At the DFT (r2SCAN) level, Al2TeO6 in #162 shows a shear modulus of 178 GPa and a Young's modulus of 431 GPa.
According to DFT (r2SCAN), ReAlGe in #129 has a shear modulus of 161 GPa and a Young's modulus of 383 GPa.
According to DFT (r2SCAN), SrB8O7N4 in P1 has a shear modulus of 44 GPa and a Young's modulus of 110 GPa.
According to DFT (r2SCAN), K2HgIn2O5 in P-1 has a shear modulus of 30 GPa and a Young's modulus of 78 GPa.
At the DFT (r2SCAN) level, TaVP in #62 shows a shear modulus of 124 GPa and a Young's modulus of 319 GPa.
According to DFT (r2SCAN), ScReB4 in P6/mmm has a shear modulus of 178 GPa and a Young's modulus of 436 GPa.
According to DFT (r2SCAN), La2EuMg3 in P-3m1 has a shear modulus of 18 GPa and a Young's modulus of 45 GPa.
According to DFT (r2SCAN), GdFeB2 in Pnma has a shear modulus of 113 GPa and a Young's modulus of 269 GPa.
At the DFT (r2SCAN) level, W2MoN2 in #166 shows a shear modulus of 179.4 GPa and a Young's modulus of 463 GPa.
At the DFT (r2SCAN) level, Heusler Pd2TiAl in Fm-3m shows a shear modulus of 32 GPa and a Young's modulus of 91 GPa.
At the DFT (r2SCAN) level, UOs2P2 in #139 shows a shear modulus of 103.9 GPa and a Young's modulus of 265 GPa.
According to r2SCAN+rVV10, KRe2N5 in #157 (without spin polarization) has a shear modulus of 20.7 GPa and a Young's modulus of 46.2 GPa.